DFT results

bare Cu(111), ordered monolayer of the thiol C7H8S (R-SH → RS* + ½ H2, R = benzyl) by r2SCAN+rVV10 on rev-vdW-DF2 geometries (remark: this kind of calculation missed its lab check; without the metal adatoms that real thiolates bind) -> most stable coverage by energy per molecule (among 3.64, 4.55 and 5.21) 3.64 molecules/nm²
adsorbate-free α-Al2O3(0001), ordered monolayer of the phosphonic acid C12H11O3P (R-PO(OH)2 → RPO3H* + H*, R = biphenyl-4-yl, H* on a surface anion) by BEEF-vdW on rev-vdW-DF2 geometries (remark: this kind of calculation missed its lab check; at one density or more, protons moved, so the layer isn't quite the equation's product; at one density or more, includes a rearrangement of the surface) -> most stable coverage by energy per molecule (among 2.56, 3.41 and 5.11) 2.56 molecules/nm²
bare Cu2O(111), ordered monolayer of the thiol C12H26S (R-SH → RS* + H*, R = dodecyl, H* on a surface anion) by r2SCAN+rVV10 on rev-vdW-DF2 geometries (remark: this kind of calculation missed its lab check; a non-stoichiometric surface may be more stable; at one density or more, the molecules pull a cation off the surface, and may etch it; at one density or more, includes a rearrangement of the surface) -> grafting density that minimizes the energy per molecule (candidates 3.23 and 4.84) 3.23 molecules/nm²
clean W(110), ordered monolayer of the carboxylic acid C11H5F17O2 (R-COOH → RCOO* + ½ H2, R = 1H,1H,2H,2H-perfluorodecyl) by rev-vdW-DF2 (remark: this kind of calculation missed its lab check; at one density or more, a carboxylate has bent over, and binds through its carbon too) -> most stable coverage by energy per molecule (among 2.36, 2.83 and 3.54) 3.54 molecules/nm²
pristine m-WO3(001), ordered monolayer of the sulfonic acid C18H38O3S (R-SO3H → RSO3* + H*, R = octadecyl, H* on a surface anion) by r2SCAN+rVV10 on rev-vdW-DF2 geometries (remark: this kind of calculation missed its lab check; at one density or more, protons moved, so the layer isn't quite the equation's product) -> grafting density that minimizes the energy per molecule (candidates 1.84 and 3.69) 3.69 molecules/nm²
pristine m-HfO2(001), ordered monolayer of the carboxylic acid C9H18O2 (R-COOH → RCOO* + H*, R = octyl, H* on a surface anion) by BEEF-vdW on rev-vdW-DF2 geometries (remark: this kind of calculation missed its lab check; at one density or more, includes a rearrangement of the surface) -> grafting density that minimizes the energy per molecule (candidates 2.53 and 3.79) 2.53 molecules/nm²
clean Ru(0001), ordered monolayer of the carboxylic acid C12H24O2 (R-COOH → RCOO* + ½ H2, R = undecyl) by optB88-vdW on rev-vdW-DF2 geometries (remark: this kind of calculation missed its lab check) -> most stable coverage by energy per molecule (among 3.97, 4.54 and 5.29) 4.54 molecules/nm²
clean Mo(110), ordered monolayer of the alkyne C6H10 (R-C≡CH → RCC* + ½ H2, R = butyl) by optB88-vdW on rev-vdW-DF2 geometries (remark: this kind of calculation missed its lab check) -> most stable coverage by energy per molecule (among 3.58, 4.09 and 4.77) 3.58 molecules/nm²
bare monoclinic ZrO2(-111), ordered monolayer of the carboxylic acid C7H6O2 (R-COOH → RCOO* + H*, R = phenyl, H* on a surface anion) by optB88-vdW on rev-vdW-DF2 geometries (remark: this kind of calculation missed its lab check) -> grafting density that minimizes the energy per molecule (candidates 2.25 and 4.51) 2.25 molecules/nm²